Simulation summary

crystal; symmetry; system; functional; remark; result
wurtzite InN; -; W substituting for In, direction-averaged, defect charge +3, carrier-phonon scattering not included; r2SCAN + T-matrix and Boltzmann transport; "this method missed its lab check on dopants that give free carriers; the defect's scattering is probably a little low"; "κ_lat(300 K) at a defect concentration of 1×10¹⁷ cm⁻³ 117 W m⁻¹ K⁻¹; κ_lat(300 K) at a defect concentration of 1×10¹⁸ cm⁻³ 114 W m⁻¹ K⁻¹; phonon thermal conductivity at 300 K and a defect density of 1 × 10¹⁹ cm⁻³ 94.2 W m⁻¹ K⁻¹; κ_latt(300 K) at a defect concentration of 1×10²⁰ cm⁻³ 51.0 W m⁻¹ K⁻¹; lattice thermal conductivity (LTC) with 1 × 10^21 defects/cm^3 at T = 300 K 18.7 W m⁻¹ K⁻¹"
monoclinic HfO2; P2_1/c; Au substituting for Hf, q = -3, Au relaxed off-site to a vacancy–interstitial-like geometry, no electron–phonon scattering, defect density 1e20 cm⁻³, isotropic average; HSE06 (partly with r2SCAN force constants) + T-matrix and Boltzmann transport; "the same calculation in r2SCAN missed its lab check on dopants that give free carriers; the defect's scattering is probably a little low; the host's anharmonic force constants fit less well than usual"; κ_lat at 300 K with the defect modeled as a pure force-constant perturbation 8.30 W m⁻¹ K⁻¹
monoclinic Ga2O3; -; Mn substituting for Ga, Ga_oct site, q = +1, 3 unpaired electrons, phonon–free-carrier scattering neglected, directional average; PBEsol (partly with r2SCAN force constants) + T-matrix and Boltzmann transport; "the same calculation in r2SCAN missed its lab check on dopants that give free carriers; the defect's scattering is probably a little low; leaves out scattering by the defect's spin or reorientation"; "κ_lat(300 K) at a defect concentration of 1×10¹⁷ cm⁻³ 17.0 W m⁻¹ K⁻¹; κ_lat(300 K) at a defect concentration of 1×10¹⁸ cm⁻³ 17.0 W m⁻¹ K⁻¹; phonon thermal conductivity at 300 K and a defect density of 1 × 10¹⁹ cm⁻³ 16.9 W m⁻¹ K⁻¹; κ_latt(300 K) at a defect concentration of 1×10²⁰ cm⁻³ 16.2 W m⁻¹ K⁻¹; lattice thermal conductivity (LTC) with 1 × 10^21 defects/cm^3 at T = 300 K 12.4 W m⁻¹ K⁻¹"
GaInZnO4; R3m; Zr substituting for Zn, ordered model, q = +2, n_def = 1×10²⁰ cm⁻³, without phonon-carrier scattering; PBEsol (partly with r2SCAN force constants) + T-matrix and Boltzmann transport; "the same calculation in r2SCAN missed its lab check on dopants that give free carriers; the defect's scattering is probably a little low; the real, disordered material conducts heat much less well"; phonon thermal conductivity parallel to the c-axis at T = 300 K 15.3 W m⁻¹ K⁻¹